Computed values

Calculations on Zr2AgSn in P4/mmm with r2SCAN meta-GGA yield a volume of 21.0 Å³ per atom.

With r2SCAN+rVV10, we obtain for HfAgFrTe₃ in P2₁/m, No. 11 a mean Bader charge (Fr) of 0.78 e, a mean Bader charge (Ag) of 0.06 e, a mean Bader charge (Hf) of 1.86 e and a mean Bader charge (Te) of -0.90 e.

Calculations on In₃Au₄Ge in Pmm2, No. 25 with r2SCAN meta-GGA yield a width of hyperbolic range of 0.00 eV and a mean interband ε2 from 800 to 2500 nm of 73.

With r2SCAN+rVV10, we obtain for OsCl4F2 in P-1 a states at the Fermi level per eV per atom of its element (Os 5d) of 0.84, a states at the Fermi level per eV per atom of its element (Cl 3p) of 0.34 and a states at the Fermi level per eV per atom of its element (F 2p) of 0.13.